DFT results

Cs<sub>3</sub>NiO<sub>2</sub> [P4<sub>2</sub>/mnm, No. 136] was studied in WC (remark: doubtful: it includes the strain energy of another functional's geometry), where its E<sub>form</sub> equals -1.0 eV atom⁻¹.
Within GGA-PBEsol, Sc<sub>3</sub>Te<sub>4</sub> [I-43d, No. 220] is found to have an E<sub>form</sub> of -1.1 eV atom⁻¹.
Within r²SCAN, PbPtN [P42/mmc] is found to have an E<sub>form</sub> of 0.3 eV atom⁻¹.
CaLaInSn [Amm2] was studied in HSE, where its E<sub>form</sub> equals -0.7 eV atom⁻¹.
Sc5AgAu4 [P4/mmm] was studied in SCAN+rVV10, where its E<sub>form</sub> equals -0.9 eV atom⁻¹.
In<sub>2</sub>Te<sub>3</sub> (indium(III) telluride) [P3m1, No. 156] was studied in vdW-DF-C09, where its E<sub>form</sub> equals 0.0 eV atom⁻¹. Measurements on In2Te3 (F-43m) find a formation enthalpy of -47.4 kcal/mol (298 K, combustion calorimetry).
Tl2WBr6 [Fm-3m] was studied in SCAN (remark: doubtful: it includes the strain energy of another functional's geometry), where its E<sub>form</sub> equals -0.8 eV atom⁻¹.
Within MACE-MPA-0 (machine-learned potential), Mo<sub>4</sub>CuGeC<sub>2</sub> [P-6m2, No. 187] is found to have an E<sub>form</sub> of 0.0 eV atom⁻¹.